Ta₅WSe₃ (Pmmn, orthorhombic); r2SCAN+rVV10; net spin moment 0.00 Bohr magnetons per atom
L12 TiCo₃, u: 7.3, double counting: fixed, kelvin: 600; PBEsol+DMFT at 600 K with U = 7.3 eV and a fixed double counting, paramagnetic; DMFT gap in the paramagnetic phase 0.0 eV; ratio of the DMFT effective mass to the band mass 1.7; linear specific-heat coefficient γ (DMFT, per f.u.) 24.6 mJ/(mol K²); maximum persistent local moment μ_loc (one Cartesian component, paramagnetic DMFT) 0.4 Bohr magnetons; highest DMFT-calculated instantaneous local moment along the quantization axis 1.48 Bohr magnetons